{"compound": "SrLi2AsH", "space_group": "Cmcm", "system": "(100) slab, film thickness 4.2 Å", "method": "r2SCAN meta-GGA", "ionization potential [eV]": 3.62}
{"compound": "Cd5S4Te", "space_group": "I-4m2", "system": "(100) slab, film thickness 6.3 Å", "method": "r²SCAN+rVV10", "ionization potential [eV]": 5.43}
{"compound": "Cd5SSe4", "space_group": "I-4", "system": "(100) slab, film thickness 14.3 Å", "method": "DFT (PBEsol)", "ionization potential [eV]": 5.58}
{"compound": "InGaAlAs3", "space_group": "P3m1", "system": "(11-20) surface, 8.2 Å film", "method": "MGGAC", "ionization potential [eV]": 5.80}